Simulation summary

With r²SCAN, we obtain for Ti6C2N (space group No. 136) a net moment of 0.00 μB per atom.